Q: What does hybrid DFT (HSE06) give for a nearest-neighbor Al_Si–Be_Si pair in 4H-SiC (4H polytype, charge -1, spin 1, on the hexagonal site of Si and the hexagonal site of Si, about C1 symmetry, nucleus: Si with 4 C at 1.84 to 1.90 Å, 1.87 Å from the atom with the most spin) (remark: the ground state is unsure; the isotropic part lacks core polarization)?
A: The ²⁹Si Fermi contact term is 13.2 MHz and the anisotropic ²⁹Si hyperfine constant b (A∥ = a + 2b) is -0.51 MHz.

Q: What does PBEsol on HSE06 geometries give for Au on Si's site next to In on Si's site in diamond cubic Si (Fd-3m) (charge 0, spin 1, about C3v symmetry, nucleus: Si with 4 Si at 2.35 to 2.36 Å, 7.73 Å from the atom with the most spin, mean of 6 alike) (remark: the ground state is unsure; the isotropic part lacks core polarization)?
A: The ²⁹Si Fermi contact term is -2.83 MHz and the anisotropic ²⁹Si hyperfine constant b (A∥ = a + 2b) is -0.93 MHz.

Q: What does PBEsol on HSE06 geometries give for Hg on Si's site in α-quartz SiO2 (P3221) (charge +1, spin 3/2, about C1 symmetry, nucleus: Si with 4 O at 1.59 to 1.67 Å, 1.67 Å from the atom with the most spin) (remark: a lower, rearranged state exists; the ground state is unsure; the isotropic part lacks core polarization)?
A: The ²⁹Si Fermi contact term is 12.8 MHz and the anisotropic ²⁹Si hyperfine constant b (A∥ = a + 2b) is -0.41 MHz.

Q: What does hybrid DFT (HSE06) give for a nearest-neighbor Ga_Si–V_Si pair in zinc-blende Si0.5Ge0.5 (an ordered alloy, charge 0, spin 1/2, about C1 symmetry, nucleus: Si with 4 Ge at 2.39 to 2.41 Å, 2.4 Å from the atom with the most spin) (remark: the isotropic part lacks core polarization)?
A: The ²⁹Si Fermi contact term is -8.61 MHz and the anisotropic ²⁹Si hyperfine constant b (A∥ = a + 2b) is -4.57 MHz.

Task: estimate the PBEsol on HSE06 geometries result for Hf on Si's site next to O on N's site in beta-Si3N4 (P63/m) (charge 0, spin 1/2, on the N site with 3 Si at a mean 1.73 Å, about Cs symmetry, nucleus: Si with 4 N at 1.66 to 1.76 Å, 3.05 Å from the atom with the most spin, mean of 2 alike) (remark: this charge is never the stable one; the isotropic part lacks core polarization).
Answer: ²⁹Si Fermi contact term -58.7 MHz and anisotropic ²⁹Si hyperfine constant b (A∥ = a + 2b) -2.80 MHz

Q: What does hybrid DFT (HSE06) give for Mn on Hf's site in HfSiO4 (I41/amd) (charge -1, spin 2, about C2v symmetry, nucleus: Si with 4 O at 1.61 to 1.63 Å, 2.85 Å from the atom with the most spin) (remark: the isotropic part lacks core polarization)?
A: The ²⁹Si Fermi contact term is 0.32 MHz and the anisotropic ²⁹Si hyperfine constant b (A∥ = a + 2b) is -0.62 MHz.

Q: What does PBEsol on HSE06 geometries give for a nearest-neighbor F_O–P_Si pair in sinoite (Si2N2O) (charge -1, spin 1/2, about C1 symmetry, nucleus: Si with 1 O at 1.64 Å and 3 N at 1.66 to 1.76 Å, 3.42 Å from the atom with the most spin, mean of 2 alike) (remark: this charge is never the stable one; the isotropic part lacks core polarization)?
A: The ²⁹Si Fermi contact term is -32.9 MHz and the anisotropic ²⁹Si hyperfine constant b (A∥ = a + 2b) is -2.91 MHz.